In2Nb5Sn (space group #139) by DFT (r2SCAN) => calculated band gap Eg 0.00 eV
GeV7 (space group #139) by DFT (PBEsol) => calculated band gap Eg 0.00 eV